RuHfSr$_2$O$_6$ [C2/m] by DFT-PBE => cell volume per atom 13.1 Å³/atom
CdZn3Se4 [P-43m] by DFT-PBEsol => cell volume per atom 23.8 Å³/atom